Simulation summary

* 1:2 ordered perovskite barium magnesium niobate, Ti at the Nb position (Ti_{Nb}), x_Ti = 25%: PBEsol (remark: doubtful: the cells may be in different spin or electronic states, so their differences needn't come from the stated change) calculated widest gap near the Fermi level 2.809 eV
* cesium tetrabromopalladate(II) (Cs2PdBr4) in P4/mmm, No. 123, Se at the Br position (Se_{Br}), 1 out of 16: PBEsol calculated widest gap near the Fermi level 0.645 eV, calculated gap between filled and empty levels 0.088 eV
* In2Ga3AlAs6 in P1, No. 1: MS2 calculated widest gap near the Fermi level 0.594 eV, calculated gap between filled and empty levels 0.594 eV
* HgZnSiSe4 in I-4, No. 82, Ge at the Si position (Ge_{Si}), 1 out of 5: PBE calculated widest gap near the Fermi level 1.067 eV, calculated gap between filled and empty levels 1.067 eV
* ordered Hf0.5Ti0.5SnS4 in C2/m, No. 12, neutral Hf on the Sn site (Hf_{Sn}), 24 atoms per supercell: HSE06 calculated widest gap near the Fermi level 0.654 eV, calculated gap between filled and empty levels 0.654 eV
* LiCrS2 in C2/m, No. 12, Ti at the Cr position (Ti_{Cr}), 1 out of 8: PBEsol (remark: doubtful: the moment doesn't fit the electron count, so bands are partly filled on this k-mesh) calculated widest gap near the Fermi level 0.288 eV, calculated gap between filled and empty levels 0.000 eV
* alpha-alumina in R-3c, No. 167, N at the O position (N_{O}), 1 out of 24: PBE0@PBE calculated widest gap near the Fermi level 4.335 eV, calculated gap between filled and empty levels 3.605 eV, net spin moment of the cell 1 μB, largest spin moment on one atom 0.267 μB; vs experimental value: undoped Al2O3 (α, R-3c): band gap = 8.8 eV (direct)
* GaAl2As2Sb in P3m1, No. 156, neutral Ga vacancy (V_{Ga}), 24 atoms per supercell: PBEsol calculated widest gap near the Fermi level 0.307 eV, calculated gap between filled and empty levels 0.000 eV